{"formula": "monoclinic arsenic triselenide", "sg": "P21/c", "case": "Hf_As, 4e position, CN = 3 (Se), average neighbour distance 2.42 Å", "xc": "r2SCAN+rVV10", "remark": "the spin is unsure", "on-site magnetic moment of Hf in the -2 charge state, integrated over the PAW sphere [μ_B]": 0.00}